Computed values

hexagonal vanadium disilicide by DFT (r2SCAN) -> calculated bandgap energy 0.00 eV; vs experiment: band gap = 0 eV (a metal, no gap)